Computed values

a-In-Zn-O (cation ratio In:Zn = 1:1), In atom (bonded to 4 O; 3.90 Å from the defect) at an O vacancy holding two H (charge 0; as two H on metals; the missing O was bonded to 3 In; nearest metals In at 1.9 Å, In at 2.3 Å, In at 2.4 Å, Zn at 3.2 Å and Zn at 3.3 Å); r2SCAN meta-GGA (remark: such values missed their lab check, which had only other elements; a learned potential made the glass; includes a lasting rearrangement of the glass); quadrupole coupling constant C_Q of ¹¹⁵In: -307 MHz; electric-field-gradient (EFG) asymmetry η: 0.76
a-In-Ga-O (cation ratio In:Ga = 2:1), In atom (bonded to 5 O; 2.52 Å from the defect) at interstitial H (charge -1; as H on metal; nearest metals Ga at 1.6 Å, In at 2.5 Å, In at 2.8 Å, In at 3.0 Å and Ga at 3.2 Å); HSE06 on r2SCAN geometries (remark: such values missed their lab check, which had only other elements; a learned potential made the glass; usually not the lowest form at this charge); quadrupole coupling constant C_Q of ¹¹⁵In: 177 MHz
a-In-Zn-O (cation ratio In:Zn = 2:1), In atom (bonded to 5 O; 3.31 Å from the defect) at interstitial H (charge +1; as a hydroxyl; nearest metals Zn at 2.4 Å, Zn at 2.5 Å, Zn at 2.5 Å, In at 2.8 Å and Zn at 2.9 Å); LAK on r2SCAN geometries (remark: such values missed their lab check, which had only other elements; a learned potential made the glass); quadrupole coupling constant C_Q of ¹¹⁵In: -135 MHz
amorphous In-Ga-Zn-O (In:Ga:Zn = 10:1:1), In atom (bonded to 5 O at 2.02 to 2.24 Å), defect-free, quenched sample 7; HSE06 on r2SCAN geometries (remark: such values missed their lab check, which had only other elements; a learned potential made the glass); quadrupole coupling constant C_Q of ¹¹⁵In: -237 MHz
amorphous In-Ga-Zn-O (In:Ga:Zn = 3:1:1), In atom (bonded to 5 O and 1 H; to 6 O without the defect; 1.99 Å from the defect) at an O vacancy holding two H (charge 0; as two H on metals; the missing O was bonded to 4 In; nearest metals In at 2.1 Å, In at 2.2 Å, In at 2.4 Å, In at 2.6 Å and In at 3.8 Å); HSE06 on r2SCAN geometries (remark: such values missed their lab check, which had only other elements; a learned potential made the glass; the structure isn't a minimum in HSE06); quadrupole coupling constant C_Q of ¹¹⁵In: 145 MHz
a-In-Zn-O (cation ratio In:Zn = 5:1), In atom (bonded to 4 O; 3.70 Å from the defect) at interstitial H (charge -1; as H on metal; nearest metals In at 1.8 Å, In at 2.3 Å, In at 2.4 Å, In at 3.6 Å and In at 3.7 Å); r2SCAN meta-GGA (remark: such values missed their lab check, which had only other elements; a learned potential made the glass; usually not the lowest form at this charge; includes a lasting rearrangement of the glass); quadrupole coupling constant C_Q of ¹¹⁵In: 239 MHz; electric-field-gradient (EFG) asymmetry η: 0.16
a-In-Ga-O (cation ratio In:Ga = 1:5), In atom (bonded to 5 O at 2.05 to 2.19 Å), defect-free, quenched sample 5; HSE06 on r2SCAN geometries (remark: such values missed their lab check, which had only other elements; a learned potential made the glass); quadrupole coupling constant C_Q of ¹¹⁵In: 144 MHz
a-In-Ga-O (cation ratio In:Ga = 3:1), In atom (bonded to 5 O; to 6 O without the defect; 2.45 Å from the defect) at an O vacancy (charge +2; the missing O was bonded to 3 In and 1 Ga; nearest metals In at 2.1 Å, Ga at 2.4 Å, In at 2.5 Å, In at 2.7 Å and Ga at 3.3 Å); HSE06 on r2SCAN geometries (remark: such values missed their lab check, which had only other elements; a learned potential made the glass); quadrupole coupling constant C_Q of ¹¹⁵In: 222 MHz
a-In-Ga-O (cation ratio In:Ga = 1:1), In atom (bonded to 5 O; 3.58 Å from the defect) at an O vacancy holding two H (charge +2; as one H on metal and a hydroxyl; the missing O was bonded to 3 Ga; nearest metals Ga at 1.9 Å, Ga at 2.0 Å, Ga at 2.4 Å, In at 3.3 Å and Ga at 3.3 Å); LAK on r2SCAN geometries (remark: such values missed their lab check, which had only other elements; a learned potential made the glass; the sign means little, as η is near 1); quadrupole coupling constant C_Q of ¹¹⁵In: -361 MHz
amorphous In-Ga-Zn-O (In:Ga:Zn = 3:2:1), In atom (bonded to 5 O; to 6 O without the defect; 3.87 Å from the defect) at interstitial H (charge +1; as a hydroxyl; nearest metals Ga at 2.4 Å, In at 2.6 Å, Ga at 2.7 Å, Ga at 3.1 Å and Ga at 3.2 Å); HSE06 on r2SCAN geometries (remark: such values missed their lab check, which had only other elements; a learned potential made the glass; includes a lasting rearrangement of the glass); quadrupole coupling constant C_Q of ¹¹⁵In: -223 MHz